Relaxed structures from a DFT study of these cases:
- an O vacancy with added 2 F near the interface of Al2O3 on cation-terminated In0.5Ga0.5As(001)
- an O vacancy near the interface of Al2O3 on cation-terminated In0.5Ga0.5As(001)

They can include metastable forms and reference structures, such as a clean host or a free molecule. Learned potentials proposed many of the starting structures, and made any amorphous part.

A periodic cell (Al58As48F2Ga28H2In28O97), relaxed in r2SCAN:
263
Lattice="11.849 0 0 0 11.7451 0 0.4268 0.5867 31.418" pbc="T T T"
In 6.536 5.639 0.022
In 0.477 0.117 0.071
Ga 9.103 3.136 0.097
O 7.892 10.606 0.136
Ga 2.678 3.308 0.243
In 11.438 6.617 0.274
In 6.145 0.07 0.462
Ga 2.927 9.174 0.867
Ga 8.988 9.285 0.856
As 4.407 4.737 1.518
As 7.673 1.81 1.664
As 10.281 4.709 1.658
As 1.71 1.665 1.833
As 1.571 7.463 1.828
As 7.559 7.467 1.752
As 10.573 10.777 1.892
As 4.451 10.625 2.015
In 0.079 3.22 3.121
In 5.953 3.27 3.081
Ga 9.05 0.364 3.231
Ga 3.133 6.078 3.19
Ga 8.915 6.07 3.245
In 6.032 8.961 3.292
In 0.114 9.111 3.319
Ga 3.038 0.344 3.402
As 1.727 4.627 4.637
As 7.677 10.53 4.632
As 4.501 1.791 4.721
As 10.348 1.832 4.717
As 7.559 4.621 4.696
As 4.372 7.58 4.734
As 10.337 7.561 4.675
As 1.724 10.537 4.797
In 6.078 0.237 6.136
In 0.137 6.118 6.121
Ga 9.005 9.06 6.135
In 11.928 0.301 6.166
Ga 3.081 3.207 6.16
Ga 8.963 3.217 6.187
In 6.017 6.126 6.174
Ga 3.069 9.068 6.231
As 1.718 1.739 7.628
As 7.64 1.711 7.648
As 4.432 4.655 7.646
As 10.371 4.669 7.617
As 1.7 7.583 7.649
As 7.638 7.605 7.618
As 4.468 10.541 7.638
As 10.356 10.528 7.616
Ga 9.011 0.24 9.102
Ga 3.081 0.259 9.084
In 6.04 3.188 9.109
In 11.958 3.194 9.102
Ga 3.077 6.119 9.096
Ga 9.014 6.132 9.078
In 6.053 9.066 9.107
In 11.943 9.061 9.099
As 1.7 10.539 10.546
As 4.443 1.714 10.566
As 10.383 1.699 10.575
As 1.701 4.68 10.562
As 7.664 4.66 10.56
As 4.474 7.554 10.554
As 10.375 7.565 10.576
As 7.657 10.518 10.578
Ga 3.071 9.027 11.942
In 6.087 0.282 12.03
Ga 3.068 3.202 11.99
Ga 9.027 3.184 12.03
Ga 9.004 9.017 12.03
In 11.973 0.242 12.077
In 6.092 6.123 12.067
In 11.97 6.116 12.085
As 4.446 10.481 13.363
As 7.677 1.747 13.521
As 1.704 1.797 13.491
As 4.462 4.622 13.467
As 1.748 7.616 13.497
As 10.351 10.467 13.496
As 10.397 4.609 13.551
As 7.703 7.56 13.573
Ga 3.132 11.998 14.753
Ga 3.096 6.081 14.904
In 6.031 9.094 14.894
In 6.039 3.192 14.994
In 11.947 9.018 14.983
Ga 8.992 11.933 14.953
In 11.958 3.175 15.114
Ga 9.085 6.059 15.071
As 1.687 10.701 16.229
As 4.545 1.494 16.325
As 4.523 7.516 16.354
As 7.466 10.648 16.421
As 10.383 1.536 16.503
As 7.687 4.538 16.521
As 1.804 4.689 16.467
As 10.574 7.45 16.569
Ga 2.969 9.041 17.44
Ga 8.947 9.034 17.524
Ga 3.091 2.907 17.631
In 6.439 6.433 17.818
In 0.457 0.478 18.024
Ga 8.907 2.82 17.99
O 1.567 8.021 18.164
In 6.036 0.5 18.343
In 0.556 6.192 18.279
F 8.288 7.398 18.345
O 1.608 2.156 18.571
F 6.193 8.502 18.706
O 7.868 1.506 18.923
O 4.344 3.388 18.932
H 9.69 3.691 19.007
O 2.852 10.039 19.109
O 8.68 10.022 19.158
O 4.154 0.827 19.549
O 3.38 6.069 19.515
Al 1.36 9.009 19.59
O 0.738 4.65 19.758
Al 4.585 4.881 19.789
O 6.097 5.836 19.801
O 11.485 9.341 19.798
Al 7.074 9.458 19.872
O 5.757 10.631 19.916
O 11.68 11.755 19.956
Al 1.155 2.98 20.062
Al 10.183 10.64 20.128
Al 3.981 10.934 20.186
O 11.828 6.994 20.473
Al 4.351 2.3 20.576
Al 8.033 1.495 20.745
O 11.475 2.515 20.815
O 6.275 2.208 20.875
Al 3.116 6.86 21.002
O 2.271 8.358 20.962
O 9.592 0.494 21.085
O 2.599 2.977 21.092
Al 0.484 5.543 21.242
O 7.201 8.269 21.206
Al 11.022 8.357 21.333
O 4.768 4.049 21.372
Al 6.221 6.75 21.356
O 9.629 9.58 21.447
O 8.58 3.115 21.489
Al 11.445 0.854 21.613
O 3.158 10.669 21.817
Al 10.31 3.309 21.938
Al 6.714 3.712 21.888
O 7.385 11.96 21.937
O 2.146 5.698 21.993
O 4.574 6.965 21.985
O 4.316 1.208 22.153
O 10.982 4.932 22.218
O 6.949 5.463 22.348
O 1.257 0.966 22.388
Al 3.076 4.118 22.443
O 9.907 7.405 22.461
Al 8.519 8.58 22.502
O 0.342 9.086 22.519
Al 2.156 9.282 22.481
Al 5.999 1.103 22.594
Al 9.002 11.513 22.814
Al 2.876 12.151 22.832
O 10.879 11.48 23.033
O 11.02 2.364 23.262
O 6.531 2.716 23.337
Al 10.302 6.043 23.479
O 1.614 3.782 23.609
O 2.891 8.13 23.64
O 4.174 4.78 23.696
O 8.564 9.986 23.681
Al 1.036 2.099 23.789
Al 3.818 6.589 23.808
O 7.62 7.703 23.829
Al 11.809 10.249 23.822
O 8.854 1.192 23.95
Al 7.306 5.999 24.033
O 1.787 10.354 24.087
O 8.976 5.185 24.233
O 6.18 0.482 24.368
O 2.813 1.327 24.36
O 11.767 6.382 24.439
Al 7.341 1.802 24.588
Al 1.196 5.132 24.739
O 5.285 6.829 24.746
Al 10.324 1.699 24.904
Al 2.406 9.003 25.109
Al 8.182 8.954 25.103
O 12.104 1.468 25.234
Al 5.054 4.685 25.244
O 6.818 4.806 25.241
O 11.024 9.569 25.239
O 2.644 5.963 25.26
O 6.362 9.56 25.393
O 9.478 7.577 25.561
Al 8.55 4.154 25.713
Al 11.409 7.784 25.71
O 10.249 3.372 25.796
Al 6.09 11.245 25.846
Al 3.712 1.485 25.884
Al 5.403 8.177 25.904
O 4.644 3.05 25.963
O 7.838 2.534 26.06
O 1.25 8.326 26.224
O 3.734 8.775 26.227
O 9.76 0.511 26.274
O 1.049 4.317 26.316
O 4.585 11.819 26.534
O 8.599 9.713 26.7
Al 10.292 10.519 26.702
Al 0.758 1.056 26.838
O 4.546 5.375 26.912
Al 2.636 5.116 27.026
O 2.411 1.501 27.124
Al 11.435 3.672 27.099
O 11.148 6.57 27.053
Al 9.383 6.66 27.062
O 6.58 7.487 27.089
O 12.109 11.183 27.063
O 6.96 12.06 27.204
O 8.726 5.053 27.258
Al 8.47 1.289 27.366
Al 2.611 8.105 27.605
Al 4.873 3.673 27.737
O 11.567 2.073 27.873
O 1.931 6.461 27.99
Al 7.637 8.849 28.039
Al 5.61 6.343 28.135
O 3.12 3.818 28.213
O 10.829 9.457 28.21
O 4.176 7.57 28.415
O 6.061 9.724 28.444
Al 5.432 12.108 28.356
O 4.93 2.097 28.464
O 8.796 2.673 28.535
O 6.276 4.625 28.484
Al 12.119 6.212 28.45
O 8.87 7.472 28.473
Al 12.223 10.416 28.618
Al 8.02 4.227 28.725
O 11.762 4.5 28.695
O 1.97 9.531 28.697
Al 3.098 1.959 28.759
O 9.252 12.057 28.82
O 3.726 11.906 29.148
Al 10.586 1.402 29.233
Al 5.203 8.575 29.436
Al 9.998 8.482 29.463
O 8.444 9.511 29.524
O 11.442 7.191 29.681
O 11.767 11.768 29.726
O 6.196 7.125 29.752
Al 3.034 10.481 29.771
Al 8.09 11.17 29.794
O 6.533 12.036 29.836
O 1.734 2.132 29.919
Al 0.652 3.538 30.026
O 8.336 4.755 30.439
O 10.903 2.675 30.569
O 4.19 9.388 30.592
H 4.142 3.249 30.687
O 1.505 4.648 31.076
O 10.467 8.82 31.182
O 2.151 10.783 31.26

A periodic cell (Al58As48F2Ga28H2In28O97), relaxed in r2SCAN:
263
Lattice="11.849 0 0 0 11.7451 0 0.4268 0.5867 31.418" pbc="T T T"
In 6.534 5.64 0.013
In 0.475 0.117 0.062
Ga 9.101 3.138 0.088
O 7.891 10.607 0.127
Ga 2.676 3.308 0.233
In 11.435 6.619 0.265
In 6.144 0.071 0.453
Ga 8.986 9.286 0.847
Ga 2.925 9.175 0.858
As 4.404 4.737 1.508
As 10.279 4.71 1.649
As 7.671 1.812 1.655
As 7.558 7.468 1.743
As 1.707 1.666 1.824
As 1.569 7.464 1.819
As 10.571 10.778 1.884
As 4.449 10.627 2.006
In 0.077 3.221 3.112
In 5.951 3.271 3.072
Ga 9.048 0.365 3.222
Ga 3.132 6.079 3.181
Ga 8.913 6.071 3.236
In 6.03 8.962 3.283
In 0.113 9.112 3.311
Ga 3.036 0.346 3.393
As 1.725 4.628 4.628
As 7.675 10.531 4.623
As 4.499 1.792 4.712
As 10.346 1.834 4.708
As 7.558 4.622 4.687
As 4.37 7.581 4.725
As 10.335 7.562 4.666
As 1.722 10.538 4.788
In 6.076 0.238 6.127
In 0.135 6.119 6.112
Ga 9.002 9.061 6.126
In 11.926 0.302 6.157
Ga 3.079 3.209 6.151
Ga 8.961 3.218 6.178
In 6.015 6.127 6.165
Ga 3.068 9.069 6.222
As 1.716 1.74 7.619
As 7.638 1.712 7.639
As 4.43 4.656 7.637
As 10.369 4.67 7.608
As 1.698 7.584 7.64
As 7.635 7.606 7.609
As 4.466 10.542 7.629
As 10.354 10.529 7.607
Ga 9.009 0.241 9.093
Ga 3.079 0.26 9.075
In 6.038 3.189 9.1
In 11.956 3.195 9.093
Ga 3.075 6.12 9.087
Ga 9.012 6.134 9.069
In 6.051 9.067 9.098
In 11.941 9.062 9.09
As 4.472 7.555 10.545
As 1.698 10.541 10.537
As 4.441 1.715 10.557
As 10.381 1.7 10.566
As 1.699 4.681 10.554
As 7.662 4.662 10.551
As 10.372 7.566 10.566
As 7.655 10.519 10.568
Ga 3.069 9.028 11.933
In 6.084 0.283 12.021
Ga 3.066 3.204 11.981
Ga 9.025 3.186 12.021
Ga 9.002 9.018 12.02
In 11.971 0.243 12.068
In 6.09 6.125 12.058
In 11.968 6.117 12.076
As 4.444 10.482 13.354
As 7.675 1.748 13.511
As 1.702 1.798 13.482
As 4.46 4.623 13.459
As 10.395 4.61 13.542
As 1.746 7.617 13.488
As 10.349 10.468 13.486
As 7.701 7.561 13.564
Ga 3.13 11.999 14.744
Ga 3.094 6.082 14.896
In 6.03 9.095 14.885
Ga 8.99 11.934 14.943
In 6.037 3.192 14.985
In 11.945 9.019 14.974
In 11.956 3.177 15.105
Ga 9.083 6.059 15.063
As 1.685 10.703 16.22
As 4.542 1.495 16.316
As 4.521 7.518 16.344
As 7.464 10.65 16.412
As 10.38 1.538 16.493
As 7.684 4.539 16.512
As 1.801 4.691 16.459
As 10.572 7.451 16.561
Ga 2.966 9.042 17.43
Ga 8.944 9.035 17.514
Ga 3.088 2.908 17.622
In 6.436 6.435 17.808
In 0.453 0.481 18.014
Ga 8.905 2.822 17.981
O 1.566 8.022 18.155
In 6.033 0.502 18.335
In 0.553 6.195 18.271
F 8.286 7.399 18.336
O 1.606 2.157 18.562
F 6.192 8.505 18.695
O 7.866 1.508 18.914
O 4.342 3.389 18.923
H 9.689 3.691 18.997
O 2.85 10.04 19.101
O 8.678 10.023 19.149
O 4.152 0.828 19.54
O 3.377 6.069 19.507
Al 1.358 9.011 19.58
O 0.735 4.651 19.749
Al 4.583 4.883 19.78
O 6.095 5.838 19.792
O 11.484 9.342 19.79
Al 7.072 9.459 19.862
O 5.755 10.633 19.907
O 11.677 11.756 19.946
Al 1.153 2.981 20.053
Al 10.181 10.64 20.119
Al 3.979 10.935 20.177
O 11.825 6.994 20.464
Al 4.349 2.302 20.567
Al 8.03 1.496 20.736
O 11.472 2.516 20.806
O 6.273 2.21 20.865
Al 3.113 6.861 20.993
O 2.268 8.36 20.953
O 9.59 0.495 21.076
O 2.597 2.978 21.083
Al 0.481 5.544 21.233
O 7.198 8.27 21.196
Al 6.219 6.751 21.347
Al 11.02 8.357 21.324
O 4.765 4.051 21.363
O 9.627 9.58 21.438
O 8.578 3.116 21.48
Al 11.442 0.855 21.604
O 3.156 10.67 21.808
Al 10.308 3.31 21.929
Al 6.712 3.713 21.879
O 7.383 11.961 21.928
O 2.143 5.699 21.984
O 4.572 6.966 21.976
O 4.314 1.209 22.144
O 10.979 4.933 22.21
O 6.946 5.465 22.339
O 1.254 0.966 22.379
Al 3.073 4.119 22.434
O 9.905 7.406 22.452
Al 8.516 8.581 22.493
O 0.339 9.086 22.511
Al 2.153 9.283 22.473
Al 5.996 1.104 22.584
Al 9 11.514 22.804
Al 2.874 12.152 22.823
O 10.876 11.481 23.024
O 11.017 2.365 23.253
O 6.528 2.717 23.329
Al 10.299 6.044 23.47
O 1.612 3.782 23.6
O 2.889 8.13 23.632
O 4.171 4.781 23.687
O 8.561 9.987 23.672
Al 1.033 2.1 23.78
Al 3.816 6.59 23.798
O 7.618 7.704 23.82
Al 11.806 10.25 23.814
O 8.851 1.193 23.941
Al 7.302 6.001 24.025
O 1.784 10.355 24.078
O 8.973 5.186 24.224
O 6.177 0.483 24.359
O 2.81 1.328 24.351
O 11.764 6.383 24.43
Al 7.338 1.803 24.579
Al 1.193 5.133 24.73
O 5.284 6.83 24.736
Al 10.322 1.699 24.895
Al 2.403 9.004 25.1
Al 8.179 8.955 25.094
O 12.102 1.468 25.225
Al 5.052 4.684 25.235
O 6.814 4.807 25.233
O 11.021 9.57 25.23
O 2.642 5.963 25.251
O 6.359 9.56 25.384
O 9.476 7.578 25.552
Al 8.547 4.155 25.704
Al 11.406 7.785 25.702
O 10.246 3.373 25.787
Al 6.087 11.245 25.836
Al 3.709 1.485 25.875
Al 5.4 8.178 25.895
O 4.642 3.05 25.954
O 7.835 2.535 26.051
O 1.247 8.327 26.215
O 3.731 8.775 26.218
O 9.758 0.512 26.264
O 1.047 4.317 26.307
O 4.582 11.819 26.525
O 8.596 9.714 26.691
Al 10.289 10.52 26.693
Al 0.755 1.057 26.829
O 4.544 5.375 26.903
Al 2.633 5.117 27.017
O 11.145 6.571 27.045
O 2.408 1.501 27.115
Al 11.432 3.673 27.09
Al 9.381 6.66 27.053
O 6.577 7.488 27.08
O 12.107 11.184 27.055
O 8.723 5.053 27.249
O 6.957 12.061 27.195
Al 8.467 1.29 27.357
Al 2.608 8.105 27.597
Al 4.871 3.673 27.728
O 11.565 2.074 27.864
O 1.928 6.461 27.981
Al 7.634 8.85 28.03
Al 5.607 6.344 28.126
O 3.117 3.818 28.204
O 10.826 9.458 28.201
Al 5.429 12.107 28.347
Al 12.116 6.212 28.442
O 4.174 7.571 28.407
O 6.057 9.725 28.434
O 4.928 2.097 28.454
O 8.794 2.673 28.526
O 6.274 4.625 28.475
O 8.867 7.473 28.464
Al 12.22 10.417 28.609
Al 8.017 4.227 28.716
O 11.76 4.501 28.686
O 1.967 9.531 28.688
Al 3.096 1.959 28.75
O 9.25 12.057 28.81
O 3.723 11.906 29.138
Al 10.582 1.403 29.224
Al 5.201 8.576 29.427
Al 9.995 8.483 29.454
O 8.44 9.511 29.515
O 6.194 7.126 29.743
O 11.438 7.191 29.672
O 11.764 11.769 29.717
Al 3.032 10.481 29.762
Al 8.088 11.171 29.785
O 6.531 12.037 29.827
O 1.731 2.132 29.91
Al 0.649 3.539 30.016
O 8.334 4.755 30.43
O 10.901 2.676 30.56
O 4.188 9.389 30.583
H 4.14 3.25 30.677
O 1.503 4.648 31.066
O 10.465 8.823 31.172
O 2.149 10.784 31.251

A periodic cell (Al58As48F2Ga28H2In28O97, charge -2), relaxed in r2SCAN:
263
Lattice="11.849 0 0 0 11.7451 0 0.4268 0.5867 31.418" pbc="T T T"
In 6.535 5.621 0.027
In 0.51 0.093 0.11
Ga 9.088 3.091 0.057
O 7.879 10.591 0.131
Ga 2.689 3.285 0.255
In 11.427 6.592 0.28
In 6.13 0.059 0.437
Ga 8.97 9.266 0.848
Ga 2.937 9.162 0.889
As 4.395 4.734 1.524
As 10.255 4.679 1.641
As 7.655 1.797 1.651
As 1.555 7.458 1.833
As 7.54 7.458 1.758
As 1.706 1.666 1.86
As 10.555 10.761 1.89
As 4.449 10.63 2.026
In 0.054 3.22 3.134
In 5.941 3.261 3.086
Ga 9.031 0.356 3.23
Ga 3.111 6.074 3.202
Ga 8.9 6.057 3.244
In 6.019 8.958 3.309
In 0.093 9.101 3.334
Ga 3.029 0.338 3.424
As 1.698 4.632 4.647
As 7.654 10.537 4.641
As 4.484 1.794 4.734
As 10.32 1.83 4.719
As 7.537 4.621 4.699
As 4.344 7.584 4.74
As 10.31 7.553 4.683
As 1.699 10.537 4.805
Ga 8.974 9.061 6.149
In 6.054 0.24 6.165
In 11.903 0.305 6.183
Ga 3.054 3.213 6.176
Ga 8.936 3.217 6.202
In 0.108 6.12 6.151
In 5.99 6.128 6.187
Ga 3.039 9.072 6.252
As 1.684 1.753 7.637
As 10.333 4.673 7.634
As 7.595 7.62 7.626
As 10.319 10.537 7.616
As 7.609 1.725 7.665
As 4.397 4.668 7.652
As 1.66 7.602 7.667
As 4.432 10.548 7.654
Ga 8.976 0.243 9.127
Ga 3.042 0.275 9.113
In 6.005 3.208 9.136
In 11.92 3.199 9.135
Ga 3.042 6.134 9.118
Ga 8.971 6.149 9.102
In 6.007 9.071 9.146
In 11.895 9.084 9.131
As 4.409 1.732 10.577
As 10.343 1.7 10.592
As 1.657 4.705 10.569
As 7.612 4.697 10.578
As 4.415 7.571 10.583
As 10.315 7.594 10.589
As 7.622 10.524 10.593
As 1.64 10.576 10.565
Ga 3.032 3.233 12.008
Ga 8.98 3.202 12.042
Ga 2.986 9.047 11.979
In 6.057 0.296 12.056
In 6.049 6.162 12.126
In 11.93 6.162 12.099
Ga 8.94 9.024 12.098
In 11.916 0.258 12.151
As 4.382 10.512 13.343
As 7.642 1.77 13.523
As 1.656 1.855 13.503
As 10.348 4.649 13.52
As 4.396 4.664 13.489
As 1.646 7.668 13.542
As 10.299 10.467 13.552
As 7.631 7.594 13.651
Ga 3.066 12.019 14.752
Ga 3.045 6.164 14.942
In 5.984 3.209 14.995
In 5.893 9.138 14.964
Ga 8.983 11.99 15.01
In 11.95 3.312 15.124
Ga 9.027 5.999 15.125
In 11.818 9.005 15.145
As 1.682 10.676 16.212
As 4.489 1.516 16.302
As 10.451 1.63 16.445
As 4.47 7.499 16.441
As 7.407 10.698 16.41
As 7.588 4.53 16.549
As 1.738 4.834 16.535
As 10.379 7.426 16.689
Ga 8.394 8.72 17.499
Ga 2.933 9.03 17.527
Ga 3.04 2.965 17.572
In 6.683 6.703 17.828
Ga 8.916 2.853 17.893
In 0.427 0.417 17.995
In 6.042 0.507 18.319
O 1.382 8.315 18.293
F 10.321 10.977 18.273
In 0.503 6.407 18.412
O 1.585 2.172 18.488
O 7.92 1.486 18.814
O 4.311 3.432 18.869
H 9.682 3.704 18.948
O 3 10.088 19.09
O 8.316 9.617 19.212
F 5.62 8.331 19.269
O 4.17 0.88 19.49
O 3.343 6.112 19.49
Al 4.589 4.936 19.692
O 6.14 5.8 19.747
Al 1.261 9.533 19.664
O 0.718 4.605 19.759
O 11.318 9.321 19.945
Al 9.85 10.37 19.871
Al 1.196 2.945 20.012
Al 6.787 9.346 20.045
O 5.753 10.74 20.046
O 0.783 11.417 19.997
Al 3.985 11.017 20.21
Al 4.392 2.342 20.498
O 11.74 6.933 20.524
Al 8.227 1.417 20.597
O 9.833 12.045 20.717
O 6.359 2.163 20.783
O 11.585 2.284 20.794
Al 3.044 6.967 20.936
O 2.175 8.478 20.926
O 2.635 2.963 21.06
Al 0.491 5.495 21.232
O 4.819 4.047 21.287
Al 6.16 6.666 21.323
Al 11.707 0.516 21.353
O 8.729 2.988 21.396
O 7.108 8.186 21.359
Al 10.993 8.339 21.397
O 9.454 9.611 21.51
Al 6.77 3.657 21.785
O 7.596 11.943 21.823
Al 10.434 3.151 21.904
O 4.517 6.943 21.948
O 3.203 10.68 21.871
O 2.15 5.722 21.966
O 4.415 1.205 22.082
O 10.998 4.835 22.177
O 6.976 5.403 22.307
O 1.321 0.93 22.41
Al 6.13 1.06 22.42
Al 3.096 4.123 22.383
O 9.867 7.358 22.483
Al 2.148 9.296 22.501
Al 8.454 8.508 22.563
O 0.32 8.998 22.608
Al 9.14 11.297 22.68
Al 2.972 0.464 22.802
O 10.988 11.402 22.878
O 6.675 2.646 23.228
O 11.068 2.456 23.378
Al 10.323 5.944 23.422
O 1.645 3.756 23.568
O 4.188 4.762 23.643
O 2.887 8.109 23.633
Al 3.796 6.562 23.724
O 8.583 9.914 23.745
Al 1.016 2.077 23.753
Al 11.828 10.223 23.849
O 9.001 1.021 23.873
O 7.603 7.623 23.921
Al 7.37 5.902 23.988
O 1.775 10.304 24.139
O 9.008 5.112 24.228
O 6.276 12.147 24.248
O 2.88 1.338 24.338
Al 7.486 1.68 24.43
O 11.751 6.316 24.43
Al 1.196 5.072 24.711
O 5.206 6.78 24.76
Al 10.358 1.668 24.904
Al 2.393 8.942 25.116
Al 8.183 8.899 25.147
O 12.138 1.374 25.218
Al 5.034 4.758 25.226
O 6.811 4.783 25.227
O 2.636 5.905 25.242
O 11.021 9.554 25.261
O 6.353 9.53 25.404
O 9.488 7.556 25.601
Al 8.544 4.094 25.709
Al 11.393 7.732 25.701
Al 6.125 11.245 25.771
Al 3.743 1.51 25.857
O 7.881 2.441 25.921
O 10.25 3.323 25.865
Al 5.389 8.142 25.88
O 4.621 3.1 25.957
O 1.234 8.269 26.238
O 3.72 8.73 26.248
O 1.055 4.262 26.302
O 9.784 12.225 26.299
O 4.633 11.843 26.477
O 8.594 9.682 26.732
Al 10.292 10.486 26.706
Al 0.793 1.002 26.82
O 4.519 5.389 26.933
Al 2.626 5.083 27.003
O 2.437 1.473 27.105
Al 11.461 3.623 27.112
O 11.14 6.512 27.061
Al 9.376 6.62 27.078
O 6.545 7.478 27.105
O 12.132 11.142 27.091
O 8.672 5.035 27.246
O 6.985 12.015 27.183
Al 8.467 1.281 27.337
Al 2.611 8.062 27.618
Al 4.853 3.674 27.724
O 11.61 2.017 27.887
O 1.929 6.418 27.992
Al 7.621 8.83 28.052
O 3.102 3.792 28.218
Al 5.57 6.346 28.154
O 10.833 9.421 28.221
Al 5.454 12.091 28.31
O 4.934 2.083 28.435
O 8.6 2.663 28.48
O 6.216 4.641 28.52
Al 12.118 6.175 28.452
O 8.857 7.44 28.491
O 4.155 7.558 28.475
O 6.059 9.715 28.475
Al 0.398 10.348 28.621
Al 3.109 1.928 28.738
Al 7.948 4.231 28.714
O 11.774 4.459 28.703
O 1.988 9.484 28.723
O 9.283 12.076 28.849
O 3.744 11.872 29.114
Al 10.702 1.279 29.251
Al 9.99 8.455 29.465
Al 5.206 8.568 29.462
O 8.453 9.507 29.523
O 11.444 7.16 29.684
O 6.204 7.126 29.77
Al 3.054 10.463 29.776
Al 8.1 11.171 29.781
O 11.823 11.679 29.762
O 6.539 12.032 29.814
O 1.749 2.083 29.921
Al 0.67 3.494 30.02
O 8.323 4.741 30.43
O 10.909 2.618 30.543
O 4.207 9.384 30.624
H 4.152 3.207 30.71
O 1.51 4.603 31.081
O 10.452 8.787 31.188
O 2.184 10.779 31.272
